{"formula": "cochromite (cobalt(II) chromite)", "observed": "saturation moment per atom = 0.0257 μB (spinel)", "xc": "r²SCAN+U", "net magnetization [Bohr magnetons per atom]": 0.4}
{"formula": "CuNiPd2", "sg": "P4/mmm, tetragonal", "xc": "DFT (r2SCAN)", "net magnetization [Bohr magnetons per atom]": 0.3}
{"formula": "Al3N4Y", "sg": "I-42m, tetragonal", "xc": "DFT (r2SCAN)", "net magnetization [Bohr magnetons per atom]": 0.0}
{"formula": "O6SiTi2", "sg": "P2, monoclinic", "xc": "DFT (r2SCAN)", "net magnetization [Bohr magnetons per atom]": 0.0}
{"formula": "Ga3Mg4Mn3", "sg": "Cmcm, orthorhombic", "xc": "DFT (r2SCAN)", "net magnetization [Bohr magnetons per atom]": 0.0}
{"formula": "Be3Bi2P4", "sg": "P2, monoclinic", "xc": "r²SCAN+rVV10", "net magnetization [Bohr magnetons per atom]": 0.0}
{"formula": "Mo4Te3", "sg": "C2/m, monoclinic", "xc": "r²SCAN+rVV10", "net magnetization [Bohr magnetons per atom]": 0.0}
{"formula": "CrMoO3", "sg": "R3c", "xc": "r²SCAN+U", "net magnetization [Bohr magnetons per atom]": 0.0}
{"formula": "TaRh6Sb", "sg": "Cmmm", "xc": "DFT (r2SCAN)", "net magnetization [Bohr magnetons per atom]": 0.0}
{"formula": "LiTiPtAl", "sg": "F-43m", "xc": "DFT (r2SCAN)", "net magnetization [Bohr magnetons per atom]": 0.0}
{"formula": "Bi2ZnZr", "sg": "P2/m, monoclinic", "xc": "r²SCAN+rVV10", "net magnetization [Bohr magnetons per atom]": 0.0}
{"formula": "AsIrMn", "sg": "F-43m, cubic", "xc": "DFT (r2SCAN)", "net magnetization [Bohr magnetons per atom]": 1.0}
{"formula": "BBiMnY2", "sg": "Cmmm, orthorhombic", "xc": "r²SCAN+rVV10", "remark": "the magnetic order is undecided", "net magnetization [Bohr magnetons per atom]": 0.0}
{"formula": "Al2Ca3Co5Si5", "sg": "Imm2, orthorhombic", "xc": "DFT (r2SCAN)", "net magnetization [Bohr magnetons per atom]": 0.0}
{"formula": "AsScTe3Zr", "sg": "Pmmm, orthorhombic", "xc": "DFT (r2SCAN)", "net magnetization [Bohr magnetons per atom]": 0.0}
{"formula": "calcium magnesium dioxide (CaMgO2)", "sg": "R-3m, rhombohedral", "xc": "r²SCAN+rVV10", "net magnetization [Bohr magnetons per atom]": 0.0}